Within DD-r²SCANH, TiSn3S4Se4 in P3m1 is found to have a calculated band-gap energy of 0.96 eV. Within HSE12+SOC, AgCuSb in F-43m is found to have a calculated band-gap energy of 0.00 eV. Hf4Ta4Se3S in I4mm was studied in r²SCAN, where its calculated band-gap energy equals 0.00 eV. Ca2AuSi in Fm-3m, cubic was studied in HSE06, where its calculated band-gap energy equals 0.00 eV. Within DD-r²SCANH, MgAlAsO in Pca21, orthorhombic is found to have a calculated band-gap energy of 2.66 eV. W2Ta2S7Se in P3m1, trigonal was studied in r²SCAN+D3(BJ), where its calculated band-gap energy equals 0.00 eV. Within r²SCAN, CsNaMg2Sb2 in P-3m1, trigonal is found to have a calculated band-gap energy of 1.32 eV. Within PBEsol, CsRbLiRhBr6 in P3m1, trigonal is found to have a calculated band-gap energy of 1.40 eV. Within HSE06, MgZn5GeO8 in Immm, orthorhombic is found to have a calculated band-gap energy of 3.45 eV. NiAs-type magnesium selenide (under biaxial strain of +1.5% in the (0001) plane, other dimensions fixed) was studied in HSE06, where its calculated band-gap energy equals 3.21 eV. In experiments on unstrained MgSe (zincblende, F-43m), the band gap is 4.0 eV. SeOF2 in P21/m (at 1 GPa) was studied in HSE06+D3, where its calculated band-gap energy equals 5.63 eV. Within r²SCAN, Ag2CdGeCl6 in R3, rhombohedral is found to have a calculated band-gap energy of 2.86 eV. Within DD-PBE0, Na3LiH4S4 in P1, triclinic is found to have a calculated band-gap energy of 6.07 eV. HfAuCd2 in F-43m, cubic was studied in LDA, where its calculated band-gap energy equals 0.00 eV. Within rev-vdW-DF2, SiAsS in P-1, triclinic is found to have a calculated band-gap energy of 1.33 eV. Within DSH, Mg2HfZrN4 in P2/m, monoclinic (under biaxial strain of +3.6% in the (010) plane, other dimensions fixed) is found to have a calculated band-gap energy of 2.25 eV.